Computed values

1. CuSiAsTe in R3m: r2SCAN+rVV10 volume 23 Å3/atom
2. Ni₃Si₄ in R3̄m, (101̄4)-oriented surface: BEEF-vdW, on RPBE's structures H adsorption energy (BEEF-vdW) -0.43 eV, S adsorption energy (BEEF-vdW) -1.44 eV, BEEF-vdW adsorption energy difference (H minus S) 1.01 eV
3. Ta₂Nb₃Mo₂ in I4/mmm: r²SCAN modulus of rigidity (G) 44 GPa, Young's modulus E 124 GPa
4. KScSe4 in P4/nbm: r2SCAN+rVV10 volume 25 Å3/atom